Simulation summary

RbK2CoO4 (I-42m) / r2SCAN+U / energy above hull: 88 meV/atom / density: 3.21 g/cm³
Ba3ThS7 (Imm2) / r2SCAN+rVV10 / energy above hull: 0.0 meV/atom / cohesive energy: 5.19 eV/atom / density: 4.65 g/cm³ / formation energy with spin-orbit coupling: -2.043 eV/atom